We ran HSE06+D3(BJ) on a Si atom occupying a Se lattice site in tetradymite-type Bi2Te2Se (1 in 7) (remark: doubtful: it includes the strain energy of another functional's geometry) and found that its substitution energy is 3.2 eV.